Calculated properties

PBE0-D3(BJ)/SMD//B3LYP-D4 with no outer waters predicts that the aqueous conversion of [Ni(C3H4N2)2(OH)(H2O)3]⁺ (octahedral, triplet, ligand bound by 2 ring N, protonated at ring N ×2) to [Ni(C3H4N2)2(OH)(H2O)]⁺ (square planar, singlet, ligand bound by 2 ring N, protonated at ring N ×2) (balanced by liquid water; ligand, in any protonation state: imidazole) (remark: not checked against measurements) has a standard Gibbs energy change at 25 °C of 44.3 kJ/mol.
PBEsol gives the band of the Rh-O stretch of O bonded to Mo and Rh (2 modes per cell) at the reacting site before the step MoO2Cl* → MoO2* + Cl* (earlier: MoO2Cl2 dissociates at its bond to Cl) on bare Rh(111) (1.0 nm² cell) a mean length of the stretching bonds of 2.079 Å.
HSE06 gives F on O's site next to Y on Hf's site in HfSiO4 (space group I41/amd) (charge +1, spin 1/2, about Cs symmetry, nucleus: Y with 7 O at 2.16 to 2.45 Å and 1 F at 2.30 Å, part of the defect, 2.45 Å from the atom with the most spin) (remark: the isotropic part lacks core polarization) an isotropic ⁸⁹Y hyperfine coupling a of 3.03 MHz and an axial ⁸⁹Y hyperfine coupling b (A∥ = a + 2b) of 0.07 MHz.
HSE06 gives Ir on Zr's site in monoclinic ZrO2 (space group P21/c) (charge -2, spin 1/2, about C1 symmetry, nucleus: Zr with 7 O at 2.05 to 2.34 Å, 3.63 Å from the atom with the most spin) (remark: hardly checked against measurements for such a metal; this charge is never the stable one; the isotropic part is numerically unsure by about 3 MHz; the isotropic part lacks core polarization) a principal ⁹¹Zr hyperfine value (smallest in size) of -9.93 MHz, a principal ⁹¹Zr hyperfine value (middle in size) of -10.1 MHz and a principal ⁹¹Zr hyperfine value (largest in size) of -14.2 MHz.
PBEsol on r2SCAN+rVV10 geometries predicts that a (100)-oriented freestanding β-Ga2O3 (C2/m) film 6 cation layers thick (hkl in the 12.2 × 3.0 × 5.8 Å setting, 2×1 supercell, unpassivated, 2 Mg-substituted Ga sites and 1 O vacancy per 35 Å² cell, dopants in the first cation layer from the surface) (remark: not checked against measurements) has a solution energy (taking up rock-salt MgO and giving off β-Ga2O3) of 0.620 eV per Mg and a change on doping in the vacuum-level step (face near the dopants minus far face) of -0.31 eV.
r2SCAN on r2SCAN+rVV10 geometries gives the adsorbed product of the step O-H* + O-Ga(OH)2* → (O)2Ga(OH)* + H2O (earlier: GaMe3 binds at O-H and loses Me as CH4, then H2O replaces the grafted group's Me with OH, releasing CH4 (twice)) on monoclinic HfO2(-111) hydroxylated to 2.3 bridged and 2.3 terminal OH groups/nm² (adsorption density 0.76 nm⁻²) (remark: the product may have lower forms) a shift of the vacuum level by the adsorbate (relative to the adsorbate-free surface) of -0.03 eV.
LAK ΔSCF on r2SCAN geometries predicts that an O atom (neighbours Ga at 1.83 Å (which has 4 O), Ga at 1.93 Å (4 O), Ga at 2.11 Å (5 O); 1.51 Å from the defect) at an O vacancy (charge +2; the missing O was bonded to 3 Ga; nearest metals Ga at 1.9 Å, Ga at 1.9 Å, Ga at 2.1 Å, Ga at 3.2 Å and Zn at 3.5 Å) in amorphous Ga-Zn oxide (Ga:Zn = 2:1) (remark: not checked against measurements; a learned potential made the glass; includes a lasting rearrangement of the glass; without the cell's charged background, about 0.2 eV higher per unit of positive charge) has a core-level O 1s binding-energy shift (relative to its element's mean in the defect-free film) of 0.45 eV.
r2SCAN on HSE06 geometries predicts that In on P's site in zinc-blende InP (space group F-43m) (charge +1, spin 3/2, about Td symmetry, nucleus: P with 4 In at 2.55 to 2.56 Å, 8.38 Å from the atom with the most spin, mean of 12 alike) (remark: the isotropic part lacks core polarization) has an isotropic ³¹P hyperfine coupling a of 8.17 MHz and an axial ³¹P hyperfine coupling b (A∥ = a + 2b) of 1.90 MHz.
r²SCAN predicts that a nearest-neighbor As_Si–F_C pair in 4H-silicon carbide (space group P6_3mc, #186) (4H polytype, charge state 0, Si site: 4 C neighbours at 1.89–1.90 Å, C site: 4 Si neighbours at 1.89 Å) has a Bader charge of Si (one atom 2.2 Å from the defect's centre) of 2.29 e, a Bader charge of C (one atom 2.4 Å from the defect's centre) of -2.30 e, a Bader charge of Si (one atom 2.4 Å from the defect's centre) of 2.85 e, a Bader charge of Si (one atom 2.5 Å from the defect's centre) of 1.87 e, a Bader charge of C (one atom 2.7 Å from the defect's centre) of -2.31 e and a Bader charge of C (one atom 2.8 Å from the defect's centre) of -2.64 e.
ωB97M-V/SMD//B3LYP-D4 predicts that the transition state for hydrolysis of the Al-N bond of the AlCl2(H2O)-NHAl(OH)2(H2O) cluster model of AlN in water (3 further explicit waters, in pure water, hydrolysis; at this point: Al-N breaks and H transfer) has a Al-N Wiberg bond order (bond to the leaving group) of 0.07, an intrinsic atomic orbital charge on the central Al of 1.22 e and an intrinsic atomic orbital charge on the leaving N of -1.09 e.
PBEsol (partly with r2SCAN force constants) + T-matrix and Boltzmann transport gives a substitutional vanadium impurity at the Al site in sapphire (alumina) (charge state +2, free-carrier scattering neglected, defect concentration 1 × 10²⁰ cm⁻³, directionally averaged) (remark: the same calculation in r2SCAN missed its lab check on dopants that give free carriers; the defect's scattering is probably a little low) a lattice thermal conductivity at 300 K (free paths limited by boundaries to 20 nm) of 10.6 W/(m K), a lattice thermal conductivity at 300 K (free paths limited by boundaries to 100 nm) of 17.0 W/(m K) and a lattice thermal conductivity at 300 K (free paths limited by boundaries to 1000 nm) of 25.0 W/(m K).
r²SCAN predicts that a nearest-neighbor O_F–F_i pair in fluorite calcium fluoride (lowest formation energy configuration for each q) (remark: the supercell may bias an open shell's anisotropy; not checked against measurements) has a slope of the formation energy with tensile biaxial strain in the (001) plane (charge -1, Fermi level at the valence band top) of -81 meV/%, a slope of the formation energy with tensile strain under uniaxial stress along [110] (charge -1, Fermi level at the valence band top, minimum over orientations) of -30 meV/% and a slope of the formation energy with tensile strain under uniaxial stress along [110] (charge -1, Fermi level at the valence band top, maximum over orientations) of -13 meV/%.
HISS gives Ca on In's site in bixbyite In2O3 (space group Ia-3) (on the In site with 6 O neighbours at a mean 2.18 Å, net spin 2 μB at charge +1 and 1 μB at charge 0) (remark: the same atoms are lower as another defect; from an extrapolated curve; such barriers missed their lab check, and real ones can be far lower) a classical capture barrier from the configuration-coordinate curves (electron capture at charge +1) of 0.27 eV and a Marcus capture barrier (electron capture at charge +1) of 0.39 eV.
PBEsol (partly with r2SCAN force constants) + T-matrix and Boltzmann transport gives the Mn_Ga defect in monoclinic gallium oxide (Ga octahedral site, q=+1, 3 unpaired spins, no phonon scattering by free carriers, 1E20 cm-3) (remark: the same calculation in r2SCAN missed its lab check on dopants that give free carriers; leaves out scattering by the defect's spin or reorientation; the longest shear waves are probably too slow) a mean phonon-defect scattering rate from the mass change alone (1 THz) of 0.0041 ns⁻¹.
r2SCAN+rVV10//rev-vdW-DF2 gives Ir(MeCp)(cod) adsorbed on Ir(111) precovered with 3.7 NH per nm² (1.61 nm² cell, cod: 1,5-cyclooctadiene) (remark: the same calculation in rev-vdW-DF2 missed its lab check on clean surfaces; the layer has a lower arrangement that the search missed; the search may have missed a lower arrangement of the layer) an adsorption energy (negative if bound) of -1.32 eV.
RPBE//rev-vdW-DF2 predicts that the reaction Si2H6* → 2 SiH3* on Si-terminated TaSi2(10-12) precovered with 7.9 CH3O per nm² (1.53 nm² cell) (remark: the layer has a lower arrangement that the search missed; the surface itself rearranges; counts from the reactant's rearranged layer; the top may be too high, as its layer is in a higher form than the reactant's; the search may have missed a lower arrangement of the layer; may include a further rebuilding of the surface; any barrier to entering the layer is left out) has an energy of the transition state relative to the gas-phase reactant of 3.30 eV.